First-principles data

compound & symmetry & system & theory & surface energy σ [J/m²] \\
\hline
tetragonal NbW2 (100) surface & I4/mmm & 8.0-Å-thick slab & PBE & 3.6 \\